Task: estimate the PBEsol result for Mn diffusion along the coincidence interface of Cu(111) with Ta-terminated WC-type TaN(0001) (matched at 4:3 surface cells, rotated by 30°, TaN strained by -0.6% and -0.6%) (remark: the same calculation in r2SCAN missed its lab check; an idealized interface).
Answer: relative stability of substitutional Mn (energy above the lowest-energy Mn state there) 0.00 eV and energy of the Mn_Cu–v_Cu pair above the most favourable Mn configuration there 0.79 eV

Task: estimate the RPBE+D4 result for Mn diffusion along the coherent interface of Cu(111) with two sheets of h-BN (1:1 heterointerface supercell, azimuthal angle 0°, misfit strain of 0.7% and 0.7% accommodated in BN) (remark: the same calculation in r2SCAN missed its lab check; an idealized interface).
Answer: relative stability of substitutional Mn (energy above the lowest-energy Mn state there) 0.00 eV, energy of the Mn_Cu–v_Cu pair above the most favourable Mn configuration there 1.15 eV and energy of the Mn interstitial/interstitialcy relative to the lowest-energy Mn configuration there 1.45 eV